α-cristobalite SiO2(101) with 4.9 single silanols per nm², band of the symmetric C-H stretch of CH3 bonded to C (3 modes per cell) at the reacting site after the step O-H* + Hf(OEt)4 → O-Hf(OEt)3* + EtOH, 1.6 nm² cell by r2SCAN+rVV10 (remark: not checked against measurements; the product may have lower forms) → infrared intensity I⊥ (per cell, field perpendicular to the surface plane) 11 km/mol
the gas-phase protolysis Ta(OH)2F3 + H2O → Ta(OH)3F2 + HF by transition-state theory with Eckart tunneling on r2SCAN-D4//ωB97X-D3(BJ) (remark: the same calculation in ωB97M-V missed its lab check on rates) → log10 k at 100 °C (high-pressure limit, k in cm³ molecule⁻¹ s⁻¹) -15.8, log10 k at 200 °C (high-pressure limit, k in cm³ molecule⁻¹ s⁻¹) -14.9, log10 k at 300 °C (high-pressure limit, k in cm³ molecule⁻¹ s⁻¹) -14.4, log10 k at 400 °C (high-pressure limit, k in cm³ molecule⁻¹ s⁻¹) -14.1